Calculated properties

* W2Mo in P-3m1, No. 164, W(Mo)^{0} defect, supercell size: 27 atoms: DFT-PBEsol average displacement of first-nearest-neighbor atoms away from the defect site 0.002 Å, maximum host-atom displacement 0.003 Å
* BiSb3SeTe5 in Cm, No. 8, Sb(Te)^{0} defect (site 2 of 5), supercell size: 30 atoms: PBE+D3(BJ) average displacement of first-nearest-neighbor atoms away from the defect site -0.114 Å, maximum host-atom displacement 0.116 Å
* Ge3Si5 in R3m, No. 160, Va(Ge)^{0} defect (site 3 of 3), supercell size: 32 atoms: DFT-PBEsol average displacement of first-nearest-neighbor atoms away from the defect site -0.200 Å, maximum host-atom displacement 0.304 Å
* cubic SrTiO3 in Pm-3m, neutral Ti-on-Sr antisite, 40-atom cell: DFT-PBE average displacement of first-nearest-neighbor atoms away from the defect site -0.048 Å, maximum host-atom displacement 0.048 Å
* Pb2SeTe in Pm, No. 6, Pb(Te)^{0} defect (site 3 of 3), supercell size: 24 atoms: DFT-PBE average displacement of first-nearest-neighbor atoms away from the defect site 0.004 Å, maximum host-atom displacement 0.060 Å
* Mg7ZnO8 in P2/m, neutral Mg vacancy (site 2 of 5), 32-atom cell: DFT-PBE average displacement of first-nearest-neighbor atoms away from the defect site 0.120 Å, maximum host-atom displacement 0.149 Å
* GaAl4As5 in I-4, neutral As vacancy (next to 3 Al and 1 Ga), 30-atom cell: DFT-PBEsol average displacement of first-nearest-neighbor atoms away from the defect site -0.301 Å, maximum host-atom displacement 0.439 Å
* YSc2N3 in P-3m1, No. 164, Y(Sc)^{0} defect, supercell size: 24 atoms: DFT-PBEsol average displacement of first-nearest-neighbor atoms away from the defect site 0.057 Å, maximum host-atom displacement 0.061 Å